Calculated properties

orthorhombic zinc tin phosphide (ZnSnP14) (space group Pnma), +3% [010] uniaxial strain by PET-MAD-S 1.6 (machine-learned potential) => mean atomic volume 21.6 Å³/atom